a-GaZnO (Ga:Zn = 1:5), O atom (bonded to 3 Ga; 2.70 Å from the defect) at an O vacancy (charge 0; the missing O was bonded to 2 Ga and 1 Zn; nearest metals Ga at 1.5 Å, Ga at 1.5 Å, Zn at 2.1 Å, Zn at 3.0 Å and Zn at 3.4 Å); DFT-r2SCAN (remark: such values missed their lab check; a learned potential made the glass); quadrupole coupling C_Q of ¹⁷O 6.05 MHz; field-gradient asymmetry η 0.18
bare Co(0001), surface Co atom (bonded to 9 Co, and to Br of the adsorbate; level with the adsorbate-free surface's top heavy atom; one of 6 alike) beside intact adsorbed HfBr4, coverage 1.19 per nm²; PBEsol ΔSCF on r²SCAN+rVV10 geometries (remark: its lab check passed, but had no case like this; its calibration, in a metal, may not carry over; about the mean of a spin-split line); core-level Co 2p3/2 binding energy (from the Fermi level, calibrated to one measured line) 778.14 eV
the aqueous oxidation of the Si-Si bond of Si(SiH3)3-SiH3 (a cluster model of silicon) by H2O2 with HCl, 3 further explicit waters, etchant at 1 mol/L, its parts already together, one-step oxidation; B3LYP-D4/C-PCM (remark: this method missed its lab check); Gibbs energy rise at 25 °C (between the two points that set ωB97M-V's barrier) 124.8 kJ/mol
the reaction CH3CH(CH3)OH* → CH3C(CH3)OH* + H* on Rh(111) precovered with 1.9 (EtCp) per nm², 1.57 nm² cell; RPBE//rev-vdW-DF2 (remark: any barrier to entering the layer is left out); energy of the transition state relative to the gas-phase reactant 0.99 eV
hydroxylated monoclinic HfO2(-111) surface (2.3 terminal OH/nm², 2.3 bridging OH/nm²), surface O atom (bonded to Hf, and to Zr of the adsorbate; accepting an H bond from O; level with the adsorbate-free surface's top heavy atom) beside the adsorbed product of the step O-H* + ZrCp(NMe2)3 → O-Zr(C5H5)(NMe2)2* + HNMe2, surface concentration Γ = 0.76 nm⁻²; r²SCAN+rVV10 (remark: the product may have lower forms); bond length O-Hf 2.02 Å; bond length O-Zr (to the adsorbate) 1.95 Å; hydrogen-bond length from H to its acceptor (accepted from O) 1.86 Å
amorphous In-Zn oxide (In:Zn = 5:1), O atom (bonded to 3 In and 1 Zn; 3.66 Å from the defect) at an O vacancy holding one H (charge +1; as H on metal; the missing O was bonded to 2 In and 2 Zn; nearest metals Zn at 1.9 Å, In at 2.2 Å, In at 2.3 Å, Zn at 2.7 Å and In at 3.8 Å); DFT-r2SCAN (remark: such values missed their lab check; a learned potential made the glass); quadrupole coupling C_Q of ¹⁷O 1.50 MHz; field-gradient asymmetry η 0.64
reaction Al(acac)I2* → Al(acac)I* + I* on Al/Cu-terminated η2-CuAl(001) (axes b < c < a), acac: acetylacetonate; harmonic transition-state theory on r²SCAN+rVV10//rev-vdW-DF2 (remark: the same calculation in rev-vdW-DF2 missed its lab check on barriers); log10 of the forward rate constant in s⁻¹ (200 °C) 11.4; log10 of the forward rate constant in s⁻¹ (300 °C) 11.5; log10 of the forward rate constant in s⁻¹ (400 °C) 11.7; log10 of the backward rate constant in s⁻¹ (300 °C, per site at unit coverages) 6.3; log10 of the reaction probability per collision from the gas (300 °C) 0.0
dissociation of adsorbed CH3N(CH2)CH2 into adsorbed CH3N(CH)CH2 and H on Pt(111); optB88-vdW//rev-vdW-DF2 (remark: the same calculation in rev-vdW-DF2 missed its lab check); activation barrier from the adsorbed reactant 0.87 eV
monoclinic HfO2(001) on amorphous SiO2, O atom (bonded to 2 Si at 1.60 to 1.61 Å with an angle of 145°; 7.5 Å from the defect's centre; 4.9 Å into the amorphous SiO2 from the other interface) at interstitial H (charge +1; 1.3 Å into the amorphous SiO2 from the interface) in a stack; HSE06 ΔSCF (remark: atoms' shifts narrowly missed their lab check; one small model of the interface); core-level O 1s binding-energy shift (relative to the same atom without the defect) 0.16 eV
alpha-Al2O3 in R-3c, C on O's site next to Zn on Al's site, charge 0, spin 1/2, about C1 symmetry, nucleus: Al with 5 O at 1.87 to 1.98 Å and 1 C at 1.94 Å, 1.94 Å from the atom with the most spin; PBEsol on HSE06 geometries (remark: this charge is never the stable one; the isotropic part lacks core polarization); isotropic ²⁷Al hyperfine coupling a -32.7 MHz; axial ²⁷Al hyperfine coupling b (A∥ = a + 2b) -0.40 MHz
TiSi2 (titanium silicide) in Cmcm, C49 (a < c < b), (001)/[100] shear system, other stresses relaxed; DFT-r2SCAN (remark: past the first instability in r2SCAN); true shear stress (at 17.5% shear strain) 18.2 GPa; true shear stress (at 21% shear strain) 18.4 GPa; true shear stress (at 24.5% shear strain) 18.1 GPa; true shear stress (at 28% shear strain) 17.3 GPa
(101)-oriented alpha-cristobalite SiO2 with 4.9 Q3 Si-OH surface sites per nm², band of the skeletal bend at C bonded to three C and Ru (mixed with the skeletal bend at Ru bonded to five C and two O; the 4th highest in wavenumber of 4 such; one mode per cell) at the reacting site after the step O-H* + Ru(EtCp)(dmpd) → O-Ru(dmpd)* + EtCpH (dmpd = 2,4-dimethylpentadienyl), simulation cell of 1.6 nm²; rev-vdW-DF2 (remark: not checked against measurements; the product may have lower forms); infrared intensity (per cell, field normal to the surface) 0.0 km/mol
bare anatase TiO2(101), surface O atom (bonded to 2 Ti, and to Ti of the adsorbate; 0.1 Å above the adsorbate-free surface's top heavy atom) beside the adsorbed product of the step Ti(OiPr)4 → Ti(OiPr)3* + OiPr*, coverage 0.86 per nm²; HSE06 ΔSCF on r²SCAN+rVV10 geometries (remark: its lab check passed, but had no case like this; the product may have lower forms); core-level O 1s binding energy (from the vacuum level of the adsorbate-free surface, calibrated to one measured line) 536.04 eV; core-level O 1s binding-energy shift (relative to the substrate's own line) 0.39 eV
Mo in Im-3m, B-O pair (interstitial B and interstitial O), 108-site supercell; PBEsol on rescaled r²SCAN geometries (remark: not checked against measurements; the interaction reaches far, so further shells and periodic images may matter; only an order of magnitude, with no vibrational entropy); log10 of the equilibrium pairing constant (the pairs' concentration over the product of the lone atoms', all per host atom, in dilute solution at 100 °C) 7.5; log10 of the equilibrium pairing constant (the pairs' concentration over the product of the lone atoms', all per host atom, in dilute solution at 400 °C) 4.5
α-Ga2O3 (R-3c) with F/(F+O) = 4.17% (2.6×10²¹ cm⁻³), periodically repeated neutral dopants, lattice constants fixed at the undoped r2SCAN values, no SOC; TASK on r²SCAN geometries (remark: not checked against measurements); shift of the valence band edge on doping (aligned at the host's cores) -0.081 eV; spectral weight kept by the valence band edge 90 %; share of the valence band edge on F 0.2 %; shift of the conduction band edge on doping (aligned at the host's cores) -0.231 eV; spectral weight kept by the conduction band edge 99 %; share of the conduction band edge on F 1.0 %
HfO2/SiO2 on Si0.75Ge0.25(001) strained to Si, O atom (bonded to 2 Si at 1.62 to 1.66 Å with an angle of 137°; 3.0 Å from the defect's centre; 0.8 Å into the amorphous SiO2 from the Si0.75Ge0.25/SiO2 interface at the channel's lower face) at a Si dangling bond (backed by two Ge and one O) with added OH (charge 0; 0.4 Å into the amorphous SiO2 from the Si0.75Ge0.25/SiO2 interface at the channel's lower face) in a stack; HSE06 ΔSCF (remark: atoms' shifts narrowly missed their lab check; one small model of the interface; the alloy is an ordered stand-in); core-level O 1s binding-energy shift (relative to the mean line inside the amorphous SiO2 on the channel's upper face without the defect) -0.50 eV
a-InGaO (In:Ga = 1:1), O vacancy holding one H (charge 0; as H on metal; the missing O was bonded to 3 In and 1 Ga; nearest metals Ga at 1.7 Å, In at 2.2 Å, In at 2.7 Å, In at 2.8 Å and Ga at 3.5 Å); LAK on r²SCAN geometries (remark: not checked against measurements; a learned potential made the glass; this form is never the stable one in HSE06); standard deviation of the whole ESR pattern from In, Ga and H hyperfine splittings 114.1 mT; standard deviation of the whole ESR pattern from In, Ga and H hyperfine splittings (without the nucleus that adds most) 65.2 mT; participation ratio of the spin (as a share of a cell of about 180 atoms) 0.034
free-standing fluorite-type CeO2 (Fm-3m) nanosheet with (100) faces and 6 cation layers, NH-for-O exchange at a coverage of 1 per 29 Å² on each surface; r²SCAN+rVV10 (remark: not checked against measurements); spacing between cation layers 1 and 2 (counted from the surface, mean of both faces) 2.714 Å; spacing between cation layers 2 and 3 (counted from the surface, mean of both faces) 2.719 Å; spacing between cation layers 3 and 4 (counted from the surface, mean of both faces) 2.716 Å
aqueous conversion of [MoO3(HPO4)]²⁻ (tetrahedral, singlet, ligand bound by 1 phosphoryl O, protonated at phosphoryl O) to [MoO3(HPO4)(H2O)]²⁻ (octahedral, singlet, ligand bound by 2 phosphoryl O, protonated at phosphoryl O), balanced by liquid water; ligand, in any protonation state: phosphate; ωB97M-V/SMD//B3LYP-D4 with no outer waters (remark: not checked against measurements); standard Gibbs energy change at 25 °C 17.8 kJ/mol
amorphous In-Ga-Zn oxide (In:Ga:Zn = 1:1:4), H atom (neighbours Ga at 1.68 Å (which has 4 O), Zn at 1.71 Å (4 O), Zn at 2.20 Å (4 O); nearest O at 2.38 and 2.41 Å) at an O vacancy holding one H (charge 0; as H on metal; the missing O was bonded to 2 Ga and 2 Zn; nearest metals Ga at 1.8 Å, Zn at 1.8 Å, Zn at 2.5 Å, Ga at 2.6 Å and Zn at 3.3 Å); LAK on r²SCAN geometries (remark: a learned potential made the glass; it may ionize in a larger cell; this form is never the stable one in HSE06); net s spin on the atom (in its PAW sphere) 0.002 electrons
amorphous In-Ga-Zn-O (In:Ga:Zn = 3:2:1), In atom (bonded to 5 O; to 6 O without the defect; 2.43 Å from the defect) at an O vacancy (charge 0; the missing O was bonded to 2 In, 1 Ga and 1 Zn; nearest metals In at 1.7 Å, Ga at 1.8 Å, Zn at 2.2 Å, In at 2.4 Å and In at 3.4 Å); DFT-r2SCAN (remark: such values missed their lab check, which had only other elements; a learned potential made the glass); quadrupole coupling C_Q of ¹¹⁵In -263 MHz; field-gradient asymmetry η 0.43
gaseous TiF4(OH2), name: aquatetrafluorotitanium; CCSD(T)//ωB97X-D3(BJ) (remark: not checked against measurements; a large triples correction); anion vertical detachment energy (the anion is in loosely held pieces) 3.19 eV
(2×1) Si(100) with Br on every dimer atom, one each, after 3.4 nm⁻² of the Br is displaced by F, cell area 1.18 nm²; HSE06//r²SCAN+rVV10 (remark: r2SCAN+rVV10 missed its lab check on level shifts); shift of the vacuum level from the unmodified surface (against the potential deep in the slab) 0.33 eV
unsupported w-AlN(0001) film (P6_3mc, 7 cation layers), 2×2 cell (33 Å²), OH⁻ on the +P face and H⁺ on the −P face, 3 each, 1 La-for-Al substitution(s) in the outermost cation layer at the +P surface; PBEsol on r²SCAN+rVV10 geometries (remark: not checked against measurements; includes a lasting rearrangement of the host); solution energy (taking up rock-salt LaN and giving off wurtzite AlN) -1.375 eV per La